Calculations on the reaction O-[C3H9Si]* + Cu(hfac)2 → O-Cu(hfac)* + [C3H9Si]hfac (Cu(hfac)2 = bis(hexafluoroacetylacetonato)copper) at a full inhibitor layer of (dimethylamino)trimethylsilane (bound by SiMe3(NMe2) + H* → SiC3H9* + C2H7N; 0.7 per nm²) on model SiOCH: methylated a-SiO$_{2}$, 2.8 Si-CH$_{3}$ nm⁻², 1.4 OH nm⁻² (1.45 nm² periodic slab model) with optB88-vdW//r2SCAN+rVV10 (remark: not checked against measurements; an unconfirmed saddle; crowded by its periodic images; one patch of a glass that a learned potential made; the slab may have a lower form) yield an energy barrier with respect to the adsorbed state of 2.07 eV.

With r2SCAN+rVV10, we obtain for the reaction RuCp2 → Ru(C5H5)* + C5H5* (opening one of the surface's Si-Si bonds; RuCp2 = bis(cyclopentadienyl)ruthenium) on silicon (100) surface, 2×1 dimer reconstruction, with one chlorine atom on each dimer atom (1.18 nm² periodic slab model) (remark: this method missed its lab check on barriers) an energy barrier with respect to the adsorbed state of 3.78 eV and an E$_{TS}$ relative to the separated reactants of 3.20 eV.

Calculations on the reaction C2H3O2* + H2O → AcOH + OH* at a full inhibitor layer of acetic acid (bound by AcOH + OH* → C2H3O2* + H2O; 6.7 per nm²) on amorphous HfO$_{2}$ with 6.7×10¹⁴ OH/cm² (1.19 nm² periodic slab model) with optB88-vdW//r2SCAN+rVV10 (remark: r2SCAN+rVV10 missed its lab check on layers' densities and losses; a lower path may exist; an unconfirmed saddle; one patch of a glass that a learned potential made; the top comes before the co-reactant splits) yield an energy barrier with respect to the adsorbed state of 1.15 eV and an E$_{TS}$ relative to the separated reactants of 0.54 eV.

Calculations on the reaction Co(C5H5)(CO)* + H2 → CoH(C5H5)(CO)* + H* (with that H on an atom that held the fragment) on amorphous Si3N4 with 4.3 NH2 and 4.3 NH per nm², carrying the product of CoCp(CO)2 → Co(C5H5)(CO)* + CO (1.16 nm² cell) with optB88-vdW//r2SCAN+rVV10 (remark: not checked against measurements; a spin crossing wasn't calculated; from a constrained structure, not a true saddle; its edge-sharing tetrahedra may be unusually reactive; its electronic state is in doubt; one patch of a glass that a learned potential made; the precursor's own reaction is doubtful; the slab has a lower form) yield an energy barrier with respect to the adsorbed state of 0.83 eV and an E$_{TS}$ relative to the separated reactants of 0.71 eV.

Calculations on the reaction Ru(CO)3(tmm·H)* + H2 → RuH(CO)3* + tmm·H2 on amorphous MoO3 with 4.1 OH per nm² (a model of molybdenum's native oxide), carrying the product of O-H* + Ru(tmm)(CO)3 → O-Ru(CO)3(tmm·H)* (1.46 nm² periodic slab model) with optB88-vdW//r2SCAN+rVV10 (remark: not checked against measurements; one patch of a glass that a learned potential made) yield an energy barrier with respect to the adsorbed state of 1.41 eV, an E$_{TS}$ relative to the separated reactants of 1.20 eV, an adsorbed-product state energy with respect to the isolated reactants of -0.37 eV, a reaction energy from the separated reactants to the separated products of 0.48 eV and a reaction energy for desorption of the gaseous product of 0.85 eV.

With optB88-vdW//r2SCAN+rVV10, we obtain for the reaction C8H18O3P* + H2 → OctPO3H2 + H* at a full inhibitor layer of octylphosphonic acid (bound by OctPO3H2 → PC8H18O3* + ½ H2; 5.0 per nm²) on bare TiN(100) (1.78 nm² cell) (remark: r2SCAN+rVV10 missed its lab check on layers' densities and losses; the saddle may be that of another motion) an energy barrier with respect to the adsorbed state of 1.66 eV and an E$_{TS}$ relative to the separated reactants of 1.58 eV.

Calculations on the reaction Ge-H* + Hf(NEtMe)4 → Ge-Hf(NEtMe)3* + HNEtMe (Hf(NEtMe)4 = tetrakis(ethylmethylamido)hafnium) on Si0.5Ge0.5(100)-(2×1), with one H on each dimer atom (1.22 nm² cell) with r2SCAN+rVV10 (remark: this method missed its lab check on barriers; crowded by its periodic images; one random arrangement of the alloy) yield an energy barrier with respect to the adsorbed state of 0.32 eV and an E$_{TS}$ relative to the separated reactants of -0.52 eV.

Calculations on the reaction MoCl5 → MoCl4* + Cl* at a full inhibitor layer of aniline (bound by aniline → C6H6N* + ½ H2; 3.3 per nm²) on clean (10$\bar{1}$0) surface of ruthenium (0.92 nm² periodic slab model) with optB88-vdW//r2SCAN+rVV10 (remark: not checked against measurements; its electronic state is in doubt; r2SCAN+rVV10's magnetism here may be an artefact; the adsorbed precursor is ionized, so this holds only at about one per cell; the inhibitors move aside, over an unknown barrier) yield an energy barrier with respect to the adsorbed state of 1.00 eV.

With optB88-vdW//r2SCAN+rVV10, we obtain for the reaction Ru(dmbd)(CO)3 → Ru(dmbd)(CO)2* + CO (Ru(dmbd)(CO)3 = tricarbonyl(2,3-dimethylbutadiene)ruthenium) on amorphous Al$_{2}$O$_{3}$ with a surface F density of 7.2 nm⁻² (1.11 nm² periodic slab model) (remark: r2SCAN+rVV10 missed its lab check on barriers; one patch of a glass that a learned potential made; the slab has a lower form) an energy barrier with respect to the adsorbed state of 1.49 eV and an E$_{TS}$ relative to the separated reactants of 0.13 eV.